Simulation summary

crystal; space group; case; method; result
CrTi3C2N2; P-6m2; on the lattice of CrMo3C2N2; PBEsol; "optical reflectance for 589 nm light 46.78 %; index of refraction at 589 nm 3.418; Im(ñ) at 589 nm 2.484; index of refraction at 193 nm 2.330; Im(ñ) at 193 nm 2.069"
AgZnNbO4; I-4; -1.5% isotropic strain within the (001) plane; HSE06; effective mass of electrons 0.62 m0